First-principles data

bare Ru(0001) surface, reaction HfCl4 → HfCl3* + Cl* at a full inhibitor layer of trimethylamine (bound by NMe3 → C3H8N* + ½ H2; 3.2 per nm²), less one molecule per cell,, lateral cell area: 1.57 nm² by optB88-vdW//r2SCAN+rVV10 (remark: not checked against measurements) → transition-state energy (relative to the separated reactants) -1.58 eV, activation barrier (from the adsorbed state) 0.42 eV, shift of the transition-state energy by the inhibitor (inhibited less uninhibited surface, each at its best site) 0.66 eV, reaction energy (from the separated reactants to the adsorbed products) -1.84 eV
Cu substituting for Al at the metastable form of the Σ5 (310)[001] symmetric tilt grain boundary in θ-CuAl2, one antisite atom per 0.91 nm² by RPBE (remark: not checked against measurements) → segregation energy from a substitutional site in bulk CuAl2 (negative if bound) (most stable site) -0.65 eV
reaction Rh(cyclo[CH2CH2CHCHCH2CHCHCH])(acac)* → Rh(acac)* + cyclo[CH2CH2CHCHCH2CHCHCH]* on Rh(111), acac: acetylacetonate by rev-vdW-DF2 (remark: this method puts whole depositions too far uphill) → reaction energy (each species adsorbed separately) 0.45 eV
Au by TASK (remark: not checked against measurements) → Fermi surface area summed over both spins 36.0 Å⁻², mean Fermi velocity 15.5 ×10⁵ m/s, density of states at the Fermi level 0.253 states/(eV atom)
bare W(110), reaction BH3 → BH2* + H* (dissociative adsorption), 1.13 nm² cell by r2SCAN+rVV10 → Bader charge of the reacting B atom at the transition state 0.60 e, Bader charge of the reacting H atom at the transition state -0.40 e
O_i defect in amorphous In-Ga oxide, cation ratio In:Ga = 1:2, at a site where it rests at charge 0 as a peroxide ion, with O bonded to Ga at 2.01 Å, Ga at 2.10 Å, In at 2.45 Å, and O bonded to Ga at 1.94 Å, In at 2.33 Å by HSE06 (remark: a learned potential made the glass; not checked against measurements, and a related check on crystals missed; the RPA puts such levels lower in energy; one site in one model) → transition level below conduction band (0/-2) 1.16 eV
Hf(OiPr)4 adsorbed on TiN(111), with a full layer of NH in the places of the next N, intact molecule, surface coverage 0.68 nm^-2 by rev-vdW-DF2 (remark: an idealized termination) → shortest bond from adsorbate Hf to surface N 2.39 Å
stack of α-In2Se3 (fourfold side down), α-In2Se3 (fourfold side down) and α-In2Se3 (fourfold side up) (bottom to top) in AbBcA BcCaB CbAaC stacking, stacking listed bottom to top, anions in uppercase by HSE06 on r2SCAN+rVV10 geometries (remark: not checked against measurements) → computed band gap 0.17 eV